Computed values

Crystal & System & Theory & Remark & Result \\
\hline
a free-standing (001) film of 2 cation layers cut from monoclinic (P21/c) Hf0.5Zr0.5O2 & Hf and Zr in alternate planes, with 2 H2O taken up on each face per 27 Å² cell & r2SCAN+rVV10 & this method missed its lab check & surface energy (mean of both faces, relative to the crystal and free H2O at 0 K) -0.06 J/m2 \\
freestanding ZrO$_{2}$ membrane with (100) faces and 6 cation layers, derived from the centrosymmetric Pbcn polymorph & indexing cell 5.0 Å × 5.6 Å × 5.2 Å, HF uptake of 1 per 29 Å² per side & LDA on r2SCAN+rVV10 geometries & not checked against measurements; the Pbcn crystal isn't quite a minimum & surface energy (mean of both faces, relative to the crystal and free HF at 0 K) 0.50 J/m2; energy relative to the bulk monoclinic (P21/c) phase and free HF at 0 K 348.6 meV per cation \\